Calculations on a suspended (111)-oriented film, 0.21 nm in thickness, of copper (Cu) (Fm-3m, No. 225) (1 atom thick, at 300 K, current in the [10-1] direction) with PBEsol on rescaled r2SCAN geometries (remark: not checked against measurements) yield a ballistic conductance per unit width G/W of 3.60 G₀/nm, a ballistic Landauer conductance per cross-sectional area G/A of 1.36 ×10¹⁵ S/m², a ballistic conductance per unit area normalised by its bulk value of 1.15 and a conductivity relative to bulk at the same constant relaxation time of 1.29. With RPBE on rescaled r2SCAN geometries, we obtain for a suspended (110)-oriented film, 1.82 nm in thickness, of nickel monoaluminide (NiAl) (Pm-3m, No. 221) (thickness: 9 atomic layers, top-side adsorbate: ordered N at 8.6 atoms/nm², temperature: 300 K, transport direction: [1-10]) (remark: not checked against measurements) a ballistic conductance per unit width G/W of 13.1 G₀/nm, a ballistic Landauer conductance per cross-sectional area G/A of 0.547 ×10¹⁵ S/m², a ballistic conductance per unit area normalised by its bulk value of 0.549, a conductivity relative to bulk at the same constant relaxation time of 0.353 and a ballistic conductance normalized to the clean-film value in the same crystallographic direction of 0.614. Calculations on a free-standing 0.67 nm thick (111) film of Nb (Im-3m) (7 atomic layers, 300 K, current along [10-1]) with PBEsol on rescaled r2SCAN geometries (remark: not checked against measurements; functionals differ widely on its moments) yield a ballistic conductance per unit width G/W of 6.00 G₀/nm, a ballistic Landauer conductance per cross-sectional area G/A of 0.700 ×10¹⁵ S/m², a ballistic conductance per unit area normalised by its bulk value of 0.366 and a conductivity relative to bulk at the same constant relaxation time of 0.211. With RPBE on rescaled PBEsol geometries, we obtain for a free-standing 1.39 nm thick (0001) film of Co (P63/mmc) (7 atomic layers, 300 K, current along [1-100]) (remark: not checked against measurements) a ballistic conductance per unit width at E − E<sub>F</sub> = -0.2 eV of 18.9 G₀/nm, a ballistic conductance per unit width at E − E<sub>F</sub> = -0.1 eV of 20.2 G₀/nm, a ballistic conductance per unit width at E − E<sub>F</sub> = +0.1 eV of 19.5 G₀/nm and a ballistic conductance per unit width at E − E<sub>F</sub> = +0.2 eV of 20.6 G₀/nm. Calculations on a suspended (100)-oriented film, 0.64 nm in thickness, of titanium nitride (TiN) (Fm-3m, No. 225) (thickness: 3 atomic layers, top-side adsorbate: ordered H at 5.6 atoms/nm², temperature: 300 K, transport direction: [001]) with PBEsol on rescaled r2SCAN geometries (remark: not checked against measurements) yield a ballistic conductance per unit width G/W of 7.09 G₀/nm, a ballistic Landauer conductance per cross-sectional area G/A of 0.871 ×10¹⁵ S/m², a ballistic conductance per unit area normalised by its bulk value of 0.769, a conductivity relative to bulk at the same constant relaxation time of 0.666 and a ballistic conductance normalized to the clean-film value in the same crystallographic direction of 0.804. Calculations on a suspended (110)-oriented film, 0.8 nm in thickness, of cobalt aluminide (CoAl) (Pm-3m, No. 221) (thickness: 4 atomic layers, top-side adsorbate: ordered N at 8.9 atoms/nm², temperature: 300 K, transport direction: [1-10]) with RPBE on rescaled PBEsol geometries (remark: not checked against measurements) yield a ballistic conductance per unit width at E − E<sub>F</sub> = -0.2 eV of 4.83 G₀/nm, a ballistic conductance per unit width at E − E<sub>F</sub> = -0.1 eV of 3.50 G₀/nm, a ballistic conductance per unit width at E − E<sub>F</sub> = +0.1 eV of 4.91 G₀/nm and a ballistic conductance per unit width at E − E<sub>F</sub> = +0.2 eV of 4.83 G₀/nm. Calculations on a free-standing 0.73 nm thick (111) film of Mo (Im-3m) (8 atomic layers, 300 K, current along [10-1]) with RPBE on rescaled r2SCAN geometries (remark: not checked against measurements) yield a ballistic conductance per unit width at E − E<sub>F</sub> = -0.2 eV of 7.24 G₀/nm, a ballistic conductance per unit width at E − E<sub>F</sub> = -0.1 eV of 7.06 G₀/nm, a ballistic conductance per unit width at E − E<sub>F</sub> = +0.1 eV of 4.99 G₀/nm and a ballistic conductance per unit width at E − E<sub>F</sub> = +0.2 eV of 5.28 G₀/nm. Calculations on a suspended (112)-oriented film, 0.45 nm in thickness, of tantalum arsenide (TaAs) (I4<sub>1</sub>md, No. 109) (asymmetric slab of 4 atomic layers, Ta-terminated top surface, T = 300 K, transport along [11-1]) with PBEsol on rescaled r2SCAN geometries (remark: not checked against measurements) yield a ballistic conductance per unit width at E − E<sub>F</sub> = -0.2 eV of 3.18 G₀/nm, a ballistic conductance per unit width at E − E<sub>F</sub> = -0.1 eV of 1.34 G₀/nm, a ballistic conductance per unit width at E − E<sub>F</sub> = +0.1 eV of 1.26 G₀/nm and a ballistic conductance per unit width at E − E<sub>F</sub> = +0.2 eV of 2.33 G₀/nm. Calculations on a suspended (100)-oriented film, 3.01 nm in thickness, of tungsten (W) (Im-3m, No. 229) (19-atomic-layer film with current flowing along [011] at 300 K) with DFT-r2SCAN (remark: not checked against measurements) yield a ballistic conductance per unit width at E − E<sub>F</sub> = -0.2 eV of 23.9 G₀/nm, a ballistic conductance per unit width at E − E<sub>F</sub> = -0.1 eV of 24.5 G₀/nm, a ballistic conductance per unit width at E − E<sub>F</sub> = +0.1 eV of 24.9 G₀/nm and a ballistic conductance per unit width at E − E<sub>F</sub> = +0.2 eV of 23.4 G₀/nm. Calculations on a suspended (10-10)-oriented film, 3.05 nm in thickness, of ruthenium (Ru) (P6<sub>3</sub>/mmc, No. 194) (26-atomic-layer slab, Ru termination on both sides, each cut 0.78 Å above the adjacent layer, 300 K, current ∥ [1-210]) with PBEsol on rescaled r2SCAN geometries (remark: not checked against measurements; functionals differ widely on its moments) yield a ballistic conductance per unit width at E − E<sub>F</sub> = -0.2 eV of 51.3 G₀/nm, a ballistic conductance per unit width at E − E<sub>F</sub> = -0.1 eV of 51.1 G₀/nm, a ballistic conductance per unit width at E − E<sub>F</sub> = +0.1 eV of 49.6 G₀/nm and a ballistic conductance per unit width at E − E<sub>F</sub> = +0.2 eV of 51.9 G₀/nm. Calculations on a suspended (110)-oriented film, 1.84 nm in thickness, of copper dialuminide (CuAl<sub>2</sub>) (I4/mcm, No. 140) (ordered hydrogen adsorption at 4.9 atoms/nm² on the upper face of a slab of 17 atomic planes, each side ending in Al initially 1.35 Å from the Al plane beneath, conduction along [001] at 300 K) with DFT-r2SCAN (remark: not checked against measurements) yield a ballistic conductance per unit width G/W of 15.9 G₀/nm, a ballistic Landauer conductance per cross-sectional area G/A of 0.669 ×10¹⁵ S/m², a ballistic conductance per unit area normalised by its bulk value of 0.600, a conductivity relative to bulk at the same constant relaxation time of 0.445 and a ballistic conductance normalized to the clean-film value in the same crystallographic direction of 0.815. Calculations on a suspended (100)-oriented film, 1.02 nm in thickness, of ruthenium monosilicide (RuSi) (Pm-3m, No. 221) (conduction along [011] at 300 K, 7 layers of atoms, each face ending in silicon) with DFT-r2SCAN (remark: not checked against measurements; magnetic here, unlike the bulk, perhaps spuriously; functionals differ widely on its moments) yield a ballistic conductance per unit width at E − E<sub>F</sub> = -0.2 eV of 8.05 G₀/nm, a ballistic conductance per unit width at E − E<sub>F</sub> = -0.1 eV of 7.38 G₀/nm, a ballistic conductance per unit width at E − E<sub>F</sub> = +0.1 eV of 7.73 G₀/nm and a ballistic conductance per unit width at E − E<sub>F</sub> = +0.2 eV of 8.37 G₀/nm.